Calculated properties

| Crystal | Space group | Case | Functional | Frequency at which the normalised accumulated lattice thermal conductivity reaches 50% [cm-1] | Frequency at which the normalised accumulated lattice thermal conductivity reaches 90% [cm-1] |
|---|---|---|---|---|---|
| ZnAuF$_{6}$ | #14 | temperature: 300 K | r2SCAN | 43 | 90 |
| Al5Sb3Te3 | Pmm2 | at 600 K | r2SCAN+rVV10 | 49 | 95 |
| BaSrTeSe | #160 | temperature: 300 K | r2SCAN+rVV10 | 52 | 97 |
| ZnSi$_{64}$ | #215 | temperature: 600 K | r2SCAN | 67 | 217 |